PBEsol predicts that chalcopyrite magnesium silicon diphosphide (space group I-42d) (+1% [100] uniaxial strain, lateral dimensions fixed) has an onset of strong absorption (10 per μm) of 2.619 eV, a reflectance at 589 nm of 32.93 %, a refractive index at 589 nm of 3.692, an extinction coefficient at 589 nm of 0.045, a refractive index at 193 nm of 1.441 and an extinction coefficient at 193 nm of 2.585.
rev-vdW-DF2 gives orthorhombic hafnium germanate (space group Cmmm) ((100) plane strained biaxially by -3.6%) an onset of strong absorption (10 per μm) of 4.863 eV, a reflectance at 589 nm of 14.71 %, a refractive index at 589 nm of 2.244, an extinction coefficient at 589 nm of 0.003, a refractive index at 193 nm of 2.772 and an extinction coefficient at 193 nm of 0.868.